Calculated properties

crystal & functional & result \\
\hline
H3C–Si–CH2–Si–OH dimers at +1.5% strain & VASP (PBE, half hole) & O 1s binding energy shift -0.04 eV; Si 2p CLS (left atom) 0.64 eV \\
NH-bridged silicon dimer terminated by H$_{3}$C (left) and OCH$_{3}$ (right) at a strain of −1% & VASP (PBE, half hole) & O 1s binding energy shift 0.23 eV; Si 2p CLS (left atom) 0.90 eV \\
HO–Si(NH)–NH–Si–NH$_{2}$ dimer under −1% strain & VASP (PBE, half hole) & O 1s binding energy shift 0.63 eV; right-atom Si 2p BE shift 1.30 eV \\
F–Si–O–Si(O)–CH$_{3}$ dimer under +1% strain & Quantum ESPRESSO (PBE, equivalent core) & O 1s binding energy shift -0.37 eV; Si 2p CLS (left atom) 2.06 eV; right-atom Si 2p BE shift 1.67 eV \\
H–Si–CH$_{2}$–Si(O)–OCH$_{3}$ dimer under +1.5% strain & r2SCAN ΔSCF with a full core hole & O 1s binding energy shift 0.18 eV; Si 2p CLS (left atom) 0.55 eV \\
surface with Br–Si(O)(O)–O–Si–NH$_{2}$ dimers at an applied strain of +0.5% & Quantum ESPRESSO (PBE, equivalent core) & O 1s binding energy shift -0.06 eV; right-atom Si 2p BE shift 1.62 eV \\
H$_{3}$CO-Si-Si(O)-Cl dimer structure & r2SCAN ΔSCF with a full core hole & O 1s binding energy shift -0.63 eV; Si 2p CLS (left atom) 0.67 eV; right-atom Si 2p BE shift 1.24 eV \\
H–Si–O–Si(O)–OCH$_{3}$ dimer under +1% strain & Quantum ESPRESSO (PBE, equivalent core) & O 1s binding energy shift 0.34 eV; Si 2p CLS (left atom) 1.22 eV; right-atom Si 2p BE shift 2.17 eV \\